Simulation summary

tetragonal NbTi₃P₂ [#107] by optB88-vdW => volume 15.0 Å³/atom
Ti5Co4Al [P4/mmm] by EAM (force field) (remark: doubtful: it relaxed to a cell whose proportions differ from the given one's by over 8%) => volume 14.8 Å³/atom
rhombohedral Ge₃Sc₂Se₃Te₃ [#160], +2.4% (0001) biaxial strain by rev-vdW-DF2 => volume 26.9 Å³/atom
trigonal GeSb₄Se₇ [#164] by SCAN+rVV10 => volume 26.3 Å³/atom